Calculated properties

reduced-density amorphous InGaZnO4 (ρ = 5.53 g cm⁻³), O atom (bonded to 1 In, 1 Ga and 1 Zn; 3.38 Å from the defect) at an O vacancy (charge 0; the missing O was bonded to 1 In, 1 Ga and 1 Zn; nearest metals Zn at 1.4 Å, Ga at 1.7 Å, In at 1.9 Å, Zn at 2.8 Å and Zn at 3.4 Å) | HSE06 on r2SCAN geometries (remark: such values missed their lab check; a learned potential made the glass) | quadrupole coupling C_Q of ¹⁷O: 5.43 MHz